Al2SbAs (space group No. 166) | SOGGA | calculated band gap: 0.00 eV